Within r2SCAN meta-GGA, BaPd2H3 (barium palladium hydride) (Cmmm) is found to have an E_f of -0.4 eV per atom.

Cu3ScSe3 (copper scandium selenide) (R-3) was studied in HSE06 hybrid DFT, where its E_f equals -0.9 eV per atom.

Within r2SCAN meta-GGA, F1 Mo1 O4 Rb3 (R3m) is found to have an E_f of -2.4 eV per atom.

Within r²SCAN+rVV10, K2MnCl6 (Fm-3m) is found to have an E_f of -1.8 eV per atom.

Within HSE06 hybrid DFT, K2MgTa2O7 (R-3m) is found to have an E_f of -2.6 eV per atom.

Cs6W2MoO12 (cesium tungsten molybdenum oxide) (C2/c) was studied in r2SCAN meta-GGA, where its E_f equals -2.3 eV per atom.

YZrGe (I4/mmm) was studied in r2SCAN meta-GGA, where its E_f equals -0.8 eV per atom.

K3AgO2 (potassium silver oxide) (Ibam) was studied in r2SCAN meta-GGA, where its E_f equals -1.1 eV per atom.

Within r2SCAN meta-GGA, B2 O12 W3 (P1) is found to have an E_f of -2.3 eV per atom.

K3Tl2Cl5 (potassium thallium chloride) (P4/mmm) was studied in r²SCAN+rVV10, where its E_f equals -1.8 eV per atom.

Rh3H5 (rhodium hydride) (I-4m2) was studied in r2SCAN meta-GGA, where its E_f equals 0.0 eV per atom.

SrPb2Sb2 (strontium lead antimonide) (P-3m1) was studied in HSE06 hybrid DFT, where its E_f equals -0.5 eV per atom.

Within r²SCAN+rVV10, lead molybdenum oxide (I41/amd) is found to have an E_f of -1.9 eV per atom. Measurements on PbMoO4 (wulfenite, I41/a) find a formation enthalpy of -1051.9 kJ/mol (298.15 K).

Within HSE06 hybrid DFT, NaCuHfSe3 (sodium copper hafnium selenide) (Cmcm) is found to have an E_f of -1.2 eV per atom.

Ti3Pd2Si3 (Cmcm) was studied in r2SCAN meta-GGA, where its E_f equals -0.8 eV per atom.

Cs6PtPb8 intermetallic (R-3) was studied in r²SCAN+rVV10, where its E_f equals -0.3 eV per atom.